Simulation summary

Compound, Space group, Case, Method, Remark, Result
dissociation of CHOH* into COH* and H* on the Si-terminated HfSi(210) surface (lattice parameters b < c < a), -, -, rev-vdW-DF2, this method missed its lab check, activation barrier from the adsorbed reactant 1.13 eV
silicon carbide, P63mc, "O on C's site at the triple Shockley stacking fault (5,3) on (0001), 4H polytype, Zhdanov notation read towards the Si face, charge state 0", r2SCAN (VASP), not checked against measurements; a lower structure may be missing, "segregation energy (on the site nearest the fault plane, negative if bound, from the bulk's cubic site) -0.118 eV; segregation energy (on the lowest site near the fault, negative if bound, from the bulk's cubic site) -0.403 eV"
bare MgO (100) substrate, -, "F atom (bonded to Mo, and to Mg of the surface; one of 4 alike) of intact adsorbed MoF6, surface coverage 0.71 nm⁻²", r2SCAN ΔSCF on r2SCAN+rVV10 geometries, "its lab check passed, but had no case like this; a bond of the surface opens; less sure, as electrons probably drifted into a level that the hole pulls down", "core-level F 1s binding energy (from the vacuum level of the adsorbate-free surface, calibrated to one measured line) 689.93 eV"
0.25 ML O(hcp)/Ru(0001)-(2×2), -, "N atom (bonded to 2 C and Si) of intact adsorbed SiH3(NEt2), surface coverage 0.99 nm⁻²", r2SCAN on r2SCAN+rVV10 geometries, "at best metastable, as a reacted form is lower; the hole is probably overscreened in this small cell", "Bader charge of N (with the core hole, counting its charge) -1.34 e; adsorbate's gain of Bader electrons with the core hole (which overstates the charge transfer) 0.42"
reaction SiH2I2* → SiH2I* + I* on Si-terminated CoSi2(111) precovered with 4.0 (Cp) per nm², -, periodic surface cell of 1.49 square nanometres, harmonic transition-state theory on rev-vdW-DF2, "this method missed its lab check on clean surfaces' barriers; the layer has a lower arrangement that the search missed; a lower path may have been missed; no saddle, and the path may rise further", "log10 of the forward rate constant in s⁻¹ (200 °C) -1.0; log10 of the forward rate constant in s⁻¹ (300 °C) 1.5; log10 of the forward rate constant in s⁻¹ (400 °C) 3.2; log10 of the reaction probability per collision from the gas (300 °C, if the layer doesn't block it) -10.8"
ordered AlSb0.75As0.25, P-43m, "Nb_Al center, ordered alloy", DD-RSH-CAM, -, "distance from the Nb atom to its nearest neighbour, As (charge +1) 2.55 Å; displacement of the Nb atom from the lattice site (charge +1) 0.13 Å; distance from the Nb atom to its nearest neighbour, As (charge 0) 2.58 Å; displacement of the Nb atom from the lattice site (charge 0) 0.12 Å; distance from the Nb atom to its nearest neighbour, As (charge -1) 2.57 Å; displacement of the Nb atom from the lattice site (charge -1) 0.40 Å"
OCHC(C)CHO(a) → CCCHO(a) + HCO(a) on the iridium (100) surface, -, -, r2SCAN+rVV10//rev-vdW-DF2, the same calculation in rev-vdW-DF2 missed its lab check, activation barrier from the adsorbed reactant 0.88 eV
α-cristobalite SiO2(101) with 4.9 single silanols per nm², -, "reaction Ga-O-H* + InMe3 → Ga-O-InMe2* + CH4 (next cycle's ligand exchange; following O-H* + GaMe3 → O-GaMe2* + CH4 and then O-GaMe2* + H2O → O-GaMe(OH)* + CH4 and then O-GaMe(OH)* + H2O → O-Ga(OH)2* + CH4; the grafted Ga is bonded to one O and one OH of the surface), 1.63 nm² cell", rev-vdW-DF2//r2SCAN+rVV10, r2SCAN+rVV10 missed its lab check on barriers; the reference surface relaxed to a lower form; the starting fragment isn't quite the equation's, activation barrier (from the adsorbed state) 0.36 eV; transition-state energy (relative to the separated reactants) -0.50 eV; reverse barrier (from the adsorbed products) 1.19 eV
bare Ag(111), -, "Ti atom (in Cl3Ti; bonded to 3 Cl, and to 3 Ag of the surface) of the adsorbed product of the step TiCl4 → TiCl3* + Cl*, coverage 0.87 per nm²", RPBE ΔSCF on r2SCAN+rVV10 geometries, not checked against measurements; the product may have lower forms; less sure for a transition metal in a compound, "core-level Ti 2p3/2 binding-energy shift (relative to Ti bonded to 4 Cl in gaseous TiCl4, after adding the adsorbate-free surface's work function) -5.14 eV"
SiF2I2* → SiF2I* + I* on the Mo/Si-terminated (110) surface of tetragonal MoSi2, -, -, harmonic transition-state theory on optB88-vdW//rev-vdW-DF2, the same calculation in rev-vdW-DF2 missed its lab check on barriers, "log10 of the forward rate constant in s⁻¹ (200 °C) 11.6; log10 of the forward rate constant in s⁻¹ (300 °C) 11.7; log10 of the forward rate constant in s⁻¹ (400 °C) 11.8; log10 of the backward rate constant in s⁻¹ (300 °C, per site at unit coverages) 2.8; log10 of the reaction probability per collision from the gas (300 °C) 0.0"
hafnon (hafnium orthosilicate), -, "B_Si–P_Si pair, charge -1, spin 1/2, about C1 symmetry, nucleus: O with 1 P at 1.68 Å and 2 Hf at 2.11 to 2.14 Å, 1.68 Å from the atom with the most spin", r2SCAN on HSE06 geometries, this charge is never the stable one; in a test radical the isotropic part was over 25% off the all-electron value, isotropic ¹⁷O hyperfine coupling a -154 MHz; axial ¹⁷O hyperfine coupling b (A∥ = a + 2b) -26.4 MHz
t-hafnia, -, Ca_Hf center, r2SCAN meta-GGA, -, displacement of the Ca atom from the lattice site (charge 0) 0.12 Å
ordered Hf0.5Zr0.5O2, Pc, "N_O–Sc_Hf pair, polar orthorhombic phase, Hf and Zr in alternate (001) planes, charge 0, at a 3-fold site of O, C1 symmetry, atom: the defect's N, with 1 O, 1 Hf, 1 Sc and 2 Zr as neighbours", r2SCAN meta-GGA, -, "on-site force constant (stiffest axis, with all other atoms held) 23.2 eV/Å²; on-site force constant (middle axis, with all other atoms held) 16.0 eV/Å²; on-site force constant (softest axis, with all other atoms held) 8.04 eV/Å²"
non-crystalline In–Ga–Zn oxide with [In]:[Ga]:[Zn] = 1:2:1, -, "Zn atom (bonded to 3 O; to 4 O without the defect; 2.33 Å from the defect) at an O vacancy holding one H (charge +1; as H on metal; the missing O was bonded to 1 In, 1 Ga and 1 Zn; nearest metals Ga at 1.8 Å, Zn at 2.3 Å, In at 2.6 Å, Ga at 3.2 Å and Zn at 3.3 Å)", r2SCAN meta-GGA, such values missed their lab check; a learned potential made the glass, quadrupole coupling C_Q of ⁶⁷Zn 45.7 MHz; field-gradient asymmetry η 0.59
aluminum nitride, -, "Y_Al–N_i pair, charge-state-specific ground-state geometry", HSE06 hybrid DFT, not checked against measurements, "change in formation energy at a hydrostatic volume change of -1.5% (charge -1, Fermi level at the valence band top) 444 meV; change in formation energy at a hydrostatic volume change of +1.5% (charge -1, Fermi level at the valence band top) -433 meV; change in formation energy at -2% biaxial strain in the (001) plane (charge -1, Fermi level at the valence band top) 1456 meV; change in formation energy at +2% biaxial strain in the (001) plane (charge -1, Fermi level at the valence band top) -1397 meV; change in formation energy at -1% strain under uniaxial stress along [100] in the most favourable orientation (charge -1, Fermi level at the valence band top) 252 meV; change in formation energy at +1% strain under uniaxial stress along [100] in the most favourable orientation (charge -1, Fermi level at the valence band top) -263 meV"
amorphous Zr41Si11N48 with one added Y atom, -, "largest interstitial voids as initial sites, relaxed, arithmetic mean over sites", PBEsol on r2SCAN geometries, "the same calculation in r2SCAN missed its lab check; a learned potential made the glass; other atoms move most in some hops; an estimate, as the glass settled further at some sites; single hops understate the barrier to diffusion", solution energy at the easiest hop's saddle (against bulk Y) 0.24 eV